Formula; Symmetry; System; Method; Remark; Result; experiment
NiIn2; Fddd; -; r2SCAN meta-GGA; -; ΔEf -0.16 eV per atom; -
Mg4IrGeB2; I4/mcm; -; r2SCAN meta-GGA; -; "density ρ 5.43 g/cm^3; E_compound − E_competing phases 164 meV/atom; cohesive energy per atom 3.98 eV per atom; D(EF) 0.20 per eV per atom"; -
orthorhombic Co4GeB; Pnma, no. 62; (001) surface plane; r2SCAN meta-GGA; on (001), next to Co; "H2O dissociation barrier relative to the adsorbed molecule at the r2SCAN level 0.80 eV; r2SCAN activation energy for H2O dissociation from the gas phase 0.19 eV; DFT-r2SCAN energy of side-by-side H2O dissociation products -1.43 eV; energy of the H2O dissociation transition state with the r2SCAN functional 0.19 eV"; -
rhombohedral Zn3Al4O9; R3m, no. 160; -; DD-r2SCANH with spin-orbit coupling; -; calculated electronic band gap 5.51 eV; -
Tb3Ni7B2; P63/mmc; interstitial C; r2SCAN meta-GGA; 4f moments left out; total magnetic moment of the cell with one extra C atom relative to the pristine cell 0.00 μB; -
tetragonal potassium thiogallate; I-42d, no. 122; -; HSE06 hybrid DFT; -; "calculated lowest direct bandgap 3.70 eV; calculated band gap in the presence of spin-orbit coupling 3.70 eV"; -
YPd2Si; Pnma; (211) surface; r2SCAN meta-GGA; -; surface energy per unit area 1.43 J/m2; -
MgPd2Sb; Fm-3m; -; r2SCAN+rVV10; -; "density ρ 8.83 g/cm^3; E_compound − E_competing phases 22 meV/atom; cohesive energy per atom 3.97 eV per atom; D(EF) 0.29 per eV per atom"; -
LaScO3; P63/mmc; (10-10) surface; r2SCAN meta-GGA; -; surface energy per unit area 0.77 J/m2; -
orthorhombic Hf3Rh4Si4; Immm, no. 71; -; r2SCAN meta-GGA; -; "modulus of elasticity in shear 98 GPa; tensile modulus 253 GPa"; -
monoclinic Ni2Ge2P; P21/m, no. 11; (100) surface plane, non-spin-polarized; r2SCAN meta-GGA; -; vacuum work function 4.64 eV; -
monoclinic CrZr2VN4; Cm, no. 8; (40-1) surface plane; r2SCAN meta-GGA; -; surface energy per unit area 1.63 J/m2; -
orthorhombic sodium metavanadate; Cmcm, no. 63; -; r2SCAN+U+rVV10; -; ΔEf -2.34 eV per atom; NaVO3 (monoclinic, C2/c): formation enthalpy -2.378 eV/atom (298 K)
hexagonal lanthanum oxide; P-3m1, no. 164; -; r2SCAN+rVV10; -; net magnetization 0.00 μ_B/atom; -
V2Ru; I4/mmm; (211) surface; r2SCAN meta-GGA; -; surface energy per unit area 3.29 J/m2; -
cubic LiNi12In28; Pm-3m, no. 221; -; r2SCAN meta-GGA; -; ΔEf -0.17 eV per atom; -
hexagonal ZrCuSn; P63/mmc, no. 194; (0001) surface plane; r2SCAN meta-GGA; -; vacuum work function 2.93 eV; -
tetragonal Ca4Pd16Al4B; P4/mmm, no. 123; non-spin-polarized; r2SCAN meta-GGA; -; ΔEf -0.79 eV per atom; -
AgCu2PSe4; I-42m; -; HSE06 hybrid DFT; -; "calculated lowest direct bandgap 1.25 eV; calculated band gap in the presence of spin-orbit coupling 1.21 eV"; -
BiAlTe2; P-3m1; (11-22) surface; r2SCAN+rVV10; perhaps lowered by a distortion; surface energy per unit area 0.23 J/m2; -
trigonal silicon disulfide; P-3c1, no. 165; -; r2SCAN+D4; -; "interlayer sliding barrier 0.12 meV Å⁻²; energy barrier for interlayer sliding at the more resistant gap if two exist 0.12 meV Å⁻²"; -
rhombohedral hydrogen silsesquioxane; R3m, no. 160; -; r2SCAN+D4; -; compression modulus 41 GPa; -
orthorhombic KNbTeO6; Ima2, no. 46; -; r2SCAN, harmonic; -; "lowest optical phonon frequency ω_opt(Γ) in r2SCAN (< 0 if imaginary) -9 1/cm; highest optical phonon frequency at the Gamma point calculated with r2SCAN without LO/TO splitting 920 1/cm; lowest r2SCAN phonon frequency at zone-boundary points q = G/2 (negative if imaginary) 19 1/cm; upper limit of the r2SCAN phonon spectrum 933 1/cm"; -
YCuS2; Pnma; -; r2SCAN meta-GGA; -; "density ρ 4.34 g/cm^3; E_compound − E_competing phases -8 meV/atom; cohesive energy per atom 5.08 eV per atom"; -